crystal; symmetry; method; remark; result
ZnWO2Cl4; Cm; r²SCAN+D4; or more; m*e along the heaviest axis 50 m₀
ScOI; Pmmn; r²SCAN+D4; or more; "m*e along the heaviest axis 50 m₀; maximum eigenvalue of the hole effective-mass tensor 50 m₀"